Calculated properties

crystal  symmetry  system  functional  remark  result
gaseous Pd(C10H5F7NO)2 (C10H5F7NO has SMILES [O-]C(=Cc1ccccn1)C(F)(F)C(F)(F)C(F)(F)F)  -  from the P21/c structure with 2 formula units per primitive unit cell  rev-vdW-DF2  -  lowest harmonic wavenumber 9 cm-1
alpha-alumina  -  C–Y defect pair (C_O–Y_Al), charge +3, spin 1/2, about C1 symmetry, nucleus: C with 2 O at 1.40 to 1.41 Å, 2 Al at 2.19 to 2.27 Å and 1 Y at 2.31 Å, part of the defect and with the most spin  hybrid DFT (HSE06)  -  principal ¹³C hyperfine value (smallest in size) 44.6 MHz; principal ¹³C hyperfine value (middle in size) 47.1 MHz; principal ¹³C hyperfine value (largest in size) 259 MHz; core-polarization part of the isotropic ¹³C hyperfine coupling -80.4 MHz
adsorbate-free Ir(111)  -  Cl atom (bonded to W, and to Ir of the surface; Cl-W 2.40 Å, Cl-surface Ir 2.40 Å; one of 2 alike) of intact adsorbed WCl5, adsorption density 0.98 nm⁻²  PBEsol ΔSCF on r²SCAN+rVV10 geometries  its lab check passed, but had no case like this  core-level Cl 2p3/2 binding energy (from the Fermi level, calibrated to one measured line) 198.65 eV
Al substituting for Si at the coincidence interface of tetragonal MoSi2(110) with O-terminated α-quartz SiO2(0001)  -  substituting for Si 0.4 Å from the interface plane, towards the SiO2, one solute atom per 1.59 nm², matched at 9:7 surface cells, rotated by 19°, SiO2 strained by 4.4% and 4%  DFT (r2SCAN)  not checked against measurements; an idealized interface, with no sites tried inside the SiO2; the partner has distorted  segregation energy from a substitutional site in bulk MoSi2 (negative if bound) -0.88 eV
monoclinic HfO2  P21/c  Si on Hf's site next to W on Hf's site, charge +1, spin 1/2, about C1 symmetry, nucleus: Hf with 7 O at 2.06 to 2.28 Å, 3.43 Å from the atom with the most spin  hybrid DFT (HSE06)  hardly checked against measurements for such a metal; the isotropic part lacks core polarization  principal ¹⁷⁷Hf hyperfine value (smallest in size) 23.8 MHz; principal ¹⁷⁷Hf hyperfine value (middle in size) 24.9 MHz; principal ¹⁷⁷Hf hyperfine value (largest in size) 26.4 MHz
Nb₄N₃  I4/mmm  substitutional Ni impurity at the Nb site, most favorable crystallographically distinct site  RPBE on r²SCAN geometries  not checked against measurements  solution energy (against bulk Ni and bulk Nb) 2.36 eV
adsorbate-free Ru(0001)  -  band of the symmetric N-C stretch of CH3 bonded to N (one mode per cell) at the reacting site after the step SiMe3* → SiMe2* + Me* (earlier: SiMe3(NMe2) dissociates at its bond to NMe2), 1.0 nm² surface cell  DFT-PBEsol  such values missed their lab check in r2SCAN+rVV10; the product may have lower forms  harmonic wavenumber 928 cm-1
VSi₂ (vanadium disilicide)  P6₂22  V_Si–F complex, F with 2 V and 4 Si neighbors, incl. vacancy formation, μ_F from HF with H₂ released, μ_Si from pure Si  PBEsol on rescaled r²SCAN geometries  not checked against measurements  solution energy (without zero-point energy) 3.70 eV; solution energy (with zero-point energy from r2SCAN) 3.64 eV
an O vacancy near the interface of amorphous Al2O3 on bixbyite In2O3(001)  -  0.1 Å into the amorphous Al2O3 from interface 1  HISS  one site in one model; a nearby site is lower; a lower state of another sort isn't counted; includes a wider rearrangement of the stack; a lower structure may be missing; the same calculation in HSE06 missed its lab check  transition level above valence band of bixbyite In2O3 (+2/0) 3.07 eV
reaction Al(CH3)2Cl* → Al(CH3)Cl* + CH3* on Al/Ni-terminated NiAl(110) precovered with 3.0 Me-amd per nm²  -  1.64 nm² cell, Me-amd: N,N'-dimethylacetamidinate  optB88-vdW//rev-vdW-DF2  the same calculation in rev-vdW-DF2 missed its lab check on clean surfaces' barriers; any barrier to entering the layer is left out  energy of the transition state relative to the gas-phase reactant 0.29 eV
V_O–H complex near the a-ZrO₂/a-SiO₂ interface  -  depth in a-ZrO₂ = 0.3 Å, relative to interface 1  DFT (r2SCAN)  one site in one model; a metastable level in HSE06; includes a wider rearrangement of the stack; its depth differs with its charge; the same calculation in HSE06 missed its lab check  transition level above valence band of amorphous ZrO2 (0/-1) 2.74 eV
c-boron phosphide  -  substitutional Mn impurity at the B site  DD-RSH-CAM  this method missed its lab check on levels  zero phonon line (hole capture at charge -1) 1.53 eV; relaxation energy (hole capture at charge -1) 0.11 eV; mean phonon energy (hole capture at charge -1) 85 meV; lower bound on the Huang Rhys factor (hole capture at charge -1) 1.2; classical barrier to nonradiative capture (hole capture at charge -1) 4.80 eV; emission peak if radiative (hole capture at charge -1) 1.42 eV
the aqueous cleavage of the Ta-O bond of TaO(OH)2-OTaO(OH)2 (a cluster model of Ta2O5) by H3PO4  -  1 further explicit water, etchant at 1 mol/L, a path on which the metal first binds the new group  ωB97M-V/C-PCM//B3LYP-D4  this method missed its lab check; the change with temperature is unreliable; the metal has fewer neighbors than in many solids, so may react far more easily than its film; the metal may hold too few waters; ωB97M-V's barriers on metals are below measured ones; forms with a further bridge, which can be much lower, were left out  log10 of the Eyring rate per bond in s⁻¹ (80 °C, 1 mol/L of etchant) 1.1; log10 of the Eyring rate per bond in s⁻¹ (160 °C, 1 mol/L of etchant) 3.4
amorphous In-Ga-Zn-O (In:Ga:Zn = 3:2:1)  -  O atom (bonded to 2 In, 1 Ga and 1 Zn; 3.97 Å from the defect) at an O vacancy holding two H (charge +2; as one H on metal and a hydroxyl; the missing O was bonded to 2 In and 1 Ga; nearest metals In at 2.0 Å, In at 2.1 Å, Ga at 2.8 Å, Ga at 3.0 Å and Ga at 3.4 Å)  HSE06 on r²SCAN geometries  such values missed their lab check; a learned potential made the glass  quadrupole coupling C_Q of ¹⁷O -2.69 MHz
dissociation of adsorbed CH₂CHCHC into adsorbed CHCHCHC and H on Mo/Si-terminated tetragonal MoSi₂(110)  -  -  harmonic transition-state theory on optB88-vdW//rev-vdW-DF2  the same calculation in rev-vdW-DF2 missed its lab check on barriers  log10 of the forward rate constant in s⁻¹ (200 °C) 6.5; log10 of the forward rate constant in s⁻¹ (300 °C) 7.7; log10 of the forward rate constant in s⁻¹ (400 °C) 8.5; log10 of the backward rate constant in s⁻¹ (300 °C, per site at unit coverages) 7.8
gaseous Si4O4Cl8 (SMILES Cl[Si]1(Cl)O[Si](Cl)(Cl)O[Si](Cl)(Cl)O[Si](Cl)(Cl)O1)  -  from the P-1 crystal, 1 f.u. per primitive cell  rev-vdW-DF2  -  lowest harmonic wavenumber 2 cm-1